| Formula | Symmetry | System | Theory | Result |
|---|---|---|---|---|
| trigonal PtSeTe | No. 156 | - | GGA-PBE | lattice constant a 3.950 Å; lattice constant c 5.226 Å; density 9.445 g/cm³; mean distance to the nearest neighbour 2.627 Å; shortest distance between two atoms 2.605 Å |
| tetragonal Hf4ZrN5 | No. 87 | Cl replacing N (next to 5 Hf and 1 Zr), with 6.67% chlorine | r²SCAN | lattice constant a 7.241 Å; lattice constant c 4.572 Å; mean distance from the doped site to its 6 nearest neighbours 2.522 Å; change in volume per atom 3.341 % |
| hexagonal Fe6GaBi | No. 187 | Mn replacing Fe (site 1 of 2), 1 out of 18 | GGA-PBEsol | lattice constant a 5.311 Å; lattice constant c 4.231 Å; mean distance from the doped site to its 12 nearest neighbours 2.626 Å; change in volume per atom -0.153 % |
| WC-type NbN | P-6m2 | W substituting for Nb, 1 in 18 | r²SCAN | lattice constant a 2.948 Å; lattice constant c 2.874 Å; mean distance from the doped site to its 6 nearest neighbours 2.192 Å; change in volume per atom -0.443 % |